crystal & symmetry & functional & remark & result \\
\hline
ScSeBr & Pmmn & r2SCAN+rVV10 & - & gap slope with pressure -86.8 meV/GPa; calculated gap slope with log volume 1.92 eV; calculated least direct gap slope with log volume 1.51 eV; hydrostatic bulk modulus 22.1 GPa \\
Ca₅Ti₂N₆ & P1̄ & r2SCAN & - & gap slope with pressure 26.8 meV/GPa; calculated gap slope with log volume -2.51 eV; calculated least direct gap slope with log volume -3.49 eV; hydrostatic bulk modulus 93.6 GPa \\
CsFe(HPO₄)F₂ & C222₁ & r2SCAN+U & - & gap slope with pressure 27.0 meV/GPa; calculated gap slope with log volume -1.33 eV; calculated least direct gap slope with log volume -1.36 eV; log moment slope with log volume 0.01; hydrostatic bulk modulus 49.3 GPa \\
AlRhF₆ & R3̄ & r2SCAN & - & gap slope with pressure 51.4 meV/GPa; calculated gap slope with log volume -2.64 eV; calculated least direct gap slope with log volume -2.64 eV; hydrostatic bulk modulus 51.3 GPa \\
aluminum monotelluride & Fmm2 & r2SCAN+rVV10 & - & gap slope with pressure -238 meV/GPa; calculated gap slope with log volume 4.89 eV; calculated least direct gap slope with log volume 0.05 eV; hydrostatic bulk modulus 20.6 GPa \\
Sr₂MgBiSb & Cmc2₁ & r2SCAN+rVV10 & - & gap slope with pressure -171 meV/GPa; calculated gap slope with log volume 5.06 eV; hydrostatic bulk modulus 29.7 GPa \\
YBi₂O₄I & P4/mmm & r2SCAN & - & gap slope with pressure 105 meV/GPa; calculated gap slope with log volume -6.91 eV; calculated least direct gap slope with log volume -7.66 eV; hydrostatic bulk modulus 66.0 GPa \\
K₂Li₂TiSe₄ & I4̄2m & r2SCAN+rVV10 & - & gap slope with pressure -2.3 meV/GPa; calculated gap slope with log volume 0.05 eV; calculated least direct gap slope with log volume -0.29 eV; hydrostatic bulk modulus 20.0 GPa \\
C₁₀H₂₄GaN₃ & P1̄ & r2SCAN+rVV10 & - & gap slope with pressure 219 meV/GPa; calculated gap slope with log volume -2.29 eV; calculated least direct gap slope with log volume -2.29 eV; hydrostatic bulk modulus 10.5 GPa \\
Mg₄MnSe₅ & Cm & r2SCAN+rVV10 & - & gap slope with pressure 64.5 meV/GPa; calculated gap slope with log volume -3.34 eV; calculated least direct gap slope with log volume -3.47 eV; log moment slope with log volume 0.09; hydrostatic bulk modulus 51.7 GPa \\
Mg₂AlCr₃S₈ & R3̄m & r2SCAN & - & gap slope with pressure 8.5 meV/GPa; calculated gap slope with log volume -0.75 eV; calculated least direct gap slope with log volume -0.48 eV; log moment slope with log volume 0.36; hydrostatic bulk modulus 88.0 GPa \\
KLaSiSe₄ & P2₁ & r2SCAN+rVV10 & - & gap slope with pressure -110 meV/GPa; calculated gap slope with log volume 2.53 eV; hydrostatic bulk modulus 23.1 GPa \\
BiAuSnTe₃ & P2₁/m & r2SCAN+rVV10 & - & gap slope with pressure -56.7 meV/GPa; calculated gap slope with log volume 1.70 eV; hydrostatic bulk modulus 30.1 GPa \\
BaCuSi₂P₃ & P2₁/m & r2SCAN & - & gap slope with pressure -105 meV/GPa; calculated gap slope with log volume 4.17 eV; calculated least direct gap slope with log volume 3.70 eV; hydrostatic bulk modulus 39.5 GPa \\
Zr₂NiRuSb₂ & I4̄2d & r2SCAN & - & gap slope with pressure -1.8 meV/GPa; calculated gap slope with log volume 0.25 eV; calculated least direct gap slope with log volume 0.19 eV; hydrostatic bulk modulus 142 GPa \\
Ag(C₈H₆ON₄S)(PF₆) & Cm & r2SCAN+rVV10 & - & gap slope with pressure -44.9 meV/GPa; calculated gap slope with log volume 0.97 eV; calculated least direct gap slope with log volume 0.97 eV; hydrostatic bulk modulus 21.6 GPa \\
SrLa₂RhO₆ & P2₁/c & r2SCAN & - & gap slope with pressure -12.6 meV/GPa; calculated gap slope with log volume 1.72 eV; calculated least direct gap slope with log volume 1.05 eV; log moment slope with log volume 0.13; hydrostatic bulk modulus 136 GPa \\
Ba₂PtO₄ & I4₁/acd & r2SCAN & - & gap slope with pressure 10.4 meV/GPa; calculated gap slope with log volume -1.20 eV; calculated least direct gap slope with log volume -1.20 eV \\
CaBi2PdO6 & R3 & r2SCAN & - & gap slope with pressure 4.6 meV/GPa; calculated gap slope with log volume -0.43 eV; calculated least direct gap slope with log volume -1.63 eV; hydrostatic bulk modulus 93.3 GPa \\
CeVSbO6 & P-31c & r2SCAN+U & - & gap slope with pressure 12.9 meV/GPa; calculated gap slope with log volume -2.11 eV; calculated least direct gap slope with log volume -1.56 eV; log moment slope with log volume 0.50; hydrostatic bulk modulus 164 GPa \\
CsMgAuS₂ & Cmme & r2SCAN+rVV10 & - & gap slope with pressure -133 meV/GPa; calculated gap slope with log volume 3.71 eV; calculated least direct gap slope with log volume 3.71 eV; hydrostatic bulk modulus 27.9 GPa \\
BiGaO2S & P4mm & r2SCAN & - & gap slope with pressure -3.2 meV/GPa; calculated gap slope with log volume 0.34 eV; calculated least direct gap slope with log volume -7.24 eV; hydrostatic bulk modulus 105 GPa \\
ZnMo₂O₄ & Fd3̄m & r2SCAN+U & - & gap slope with pressure 21.2 meV/GPa; calculated gap slope with log volume -3.58 eV; calculated least direct gap slope with log volume -3.50 eV; log moment slope with log volume 0.39; hydrostatic bulk modulus 169 GPa \\
Pr₃Si₂O₈Cl & C2/c & r2SCAN & 4f levels left out & gap slope with pressure 41.0 meV/GPa; calculated gap slope with log volume -4.58 eV; calculated least direct gap slope with log volume -4.58 eV; hydrostatic bulk modulus 112 GPa \\